First-principles data

* NbCo3Zn2 in P4/mmm: r2SCAN density 8.610 g/cm³, mean distance to the nearest neighbour 2.546 Å, lattice constant a 2.986 Å, lattice constant c 8.659 Å, mean distance from the Co site to its 12 nearest neighbours 2.680 Å
* PbZn2SSe2 in P3m1: PBEsol density 7.151 g/cm³, mean distance to the nearest neighbour 2.645 Å, lattice constant a 3.827 Å, lattice constant c 19.33 Å, mean distance from the Zn site to its 6 nearest neighbours 2.625 Å
* B2 RuAl, -1.6% equibiaxial strain in (110): r2SCAN density 8.187 g/cm³, mean distance to the nearest neighbour 2.541 Å, shortest distance from Ru to its first shell of neighbours 2.541 Å, longest distance from Ru to its first shell of neighbours 2.589 Å, strain normal to the (110) plane 1.139 % [measured: unstrained RuAl (CsCl type (B2), Pm-3m): density = 7.87 g/cm³ (theoretical density)]
* CaCdMg4Cu4 in P-1: PBEsol density 4.465 g/cm³, mean distance to the nearest neighbour 2.600 Å, lattice constant a 5.873 Å, lattice constant b 6.126 Å, lattice constant c 6.306 Å, mean distance from the Cd site to its 6 nearest neighbours 2.784 Å
* PbAs in P-3m1: r2SCAN+rVV10 density 7.889 g/cm³, mean distance to the nearest neighbour 2.762 Å, lattice constant a 4.244 Å, lattice constant c 7.615 Å, shortest distance from Pb to another atom 2.762 Å
* Ge5Se4Te in Immm: r2SCAN density 5.811 g/cm³, mean distance to the nearest neighbour 2.818 Å, lattice constant a 4.023 Å, lattice constant b 5.703 Å, lattice constant c 20.09 Å, mean distance from the Ge site to its 6 nearest neighbours 2.847 Å
* HfZrV4Mo2C6 in Pm: r2SCAN density 7.769 g/cm³, mean distance to the nearest neighbour 2.103 Å, lattice constant a 5.274 Å, lattice constant b 3.045 Å, lattice constant c 9.979 Å, β of the conventional cell 100.4 °
* MgCoIrSn in F-43m, +1.5% equibiaxial strain in (110): PBEsol density 10.87 g/cm³, mean distance to the nearest neighbour 2.666 Å, shortest distance from Ir to its first shell of neighbours 2.673 Å, longest distance from Ir to its first shell of neighbours 2.716 Å, strain normal to the (110) plane -1.252 %
* Ba2PtNiS6 in Fm-3m: r2SCAN density 5.604 g/cm³, mean distance to the nearest neighbour 2.542 Å, lattice constant a 9.488 Å, mean distance from the S site to its 2 nearest neighbours 2.372 Å
* TaCr2Ga in P4/mmm: r2SCAN density 10.23 g/cm³, mean distance to the nearest neighbour 2.656 Å, lattice constant a 4.243 Å, lattice constant c 3.197 Å, mean distance from the Cr site to its 14 nearest neighbours 2.832 Å
* Cu2Zn2SSe3 in Cmmm: r2SCAN density 6.382 g/cm³, mean distance to the nearest neighbour 2.538 Å, lattice constant a 7.314 Å, lattice constant b 10.28 Å, lattice constant c 3.648 Å, mean distance from the Zn site to its 6 nearest neighbours 2.579 Å
* Ga2NSb in P3m1, 10 GPa: r2SCAN density 6.851 g/cm³, mean distance to the nearest neighbour 2.100 Å, shortest distance from N to its first shell of neighbours 1.895 Å, longest distance from N to its first shell of neighbours 1.952 Å, change in volume -12.63 %
* Zn6STe5 in C2/m: PBEsol density 6.773 g/cm³, mean distance to the nearest neighbour 2.631 Å, lattice constant a 20.50 Å, lattice constant b 3.862 Å, lattice constant c 6.975 Å, β of the conventional cell 109.3 °
* NbSSe in P3m1: r2SCAN+D3(BJ) density 5.458 g/cm³, mean distance to the nearest neighbour 2.526 Å, lattice constant a 3.392 Å, lattice constant c 18.68 Å, mean distance from the Nb site to its 6 nearest neighbours 2.534 Å
* BaPd2Si in P63/mmc: r2SCAN density 6.890 g/cm³, mean distance to the nearest neighbour 2.741 Å, lattice constant a 4.296 Å, lattice constant c 11.40 Å, mean distance from the Pd site to its 6 nearest neighbours 2.609 Å
* TiCo4Ni in F-43m: r2SCAN (remark: doubtful) density 8.030 g/cm³, mean distance to the nearest neighbour 2.453 Å, lattice constant a 6.567 Å, mean distance from the Ni site to its 16 nearest neighbours 2.752 Å
* LiGaMn2O6 in R3, opposite spins on successive (0001) layers: r2SCAN density 5.160 g/cm³, mean distance to the nearest neighbour 1.880 Å
* Zr5SnN8 in F-43m: HSE06 density 6.067 g/cm³, mean distance to the nearest neighbour 2.123 Å, lattice constant a 9.094 Å, mean distance from the Zr site to its first shell of neighbours 2.189 Å
* Cd4S2SeTe in R3m: r2SCAN density 6.523 g/cm³, mean distance to the nearest neighbour 2.810 Å, lattice constant a 4.004 Å, lattice constant c 39.62 Å, mean distance from the Cd site to its 6 nearest neighbours 2.843 Å
* Co2Fe2PtNi3 in I4mm: PBEsol density 11.04 g/cm³, mean distance to the nearest neighbour 2.478 Å, lattice constant a 3.541 Å, lattice constant c 14.41 Å, mean distance from the Co site to its 12 nearest neighbours 2.508 Å
* Ba2CaMgCd2N2As2 in Cm: HSE06 density 5.583 g/cm³, mean distance to the nearest neighbour 2.445 Å, lattice constant a 15.52 Å, lattice constant b 4.055 Å, lattice constant c 7.011 Å, β of the conventional cell 91.24 °
* PbFBr in C2/m: rev-vdW-DF2 density 6.275 g/cm³, mean distance to the nearest neighbour 2.636 Å, lattice constant a 10.61 Å, lattice constant b 4.248 Å, lattice constant c 7.488 Å, β of the conventional cell 106.2 °
* Hf4TeSe3 in Cc, Cc-ordered, unlike-pair fraction 50%: r2SCAN density 11.02 g/cm³, mean distance to the nearest neighbour 2.718 Å, lattice constant a 10.21 Å, lattice constant b 10.21 Å, lattice constant c 6.744 Å, β of the conventional cell 112.3 °
* SrNbNO2 in I4/mcm: r2SCAN density 5.777 g/cm³, mean distance to the nearest neighbour 2.149 Å, lattice constant a 5.640 Å, lattice constant c 8.188 Å, shortest distance from Nb to another atom 2.031 Å